First-principles data

compound; space group; theory; result
Ti4InSnC2; P-6m2, No. 187; HSEsol; "C33 304.1 GPa; C44 112.2 GPa; Poisson's ratio νH in the Hill approximation 0.202; longitudinal wave velocity of the polycrystalline aggregate 6.958 km/s; shear sound speed (polycrystalline) 4.251 km/s; Debye characteristic temperature from elastic data 574.5 K"
CuScSeTe; R3m, No. 160; r²SCAN; "C33 65.83 GPa; C44 5.29 GPa; Poisson's ratio νH in the Hill approximation 0.412"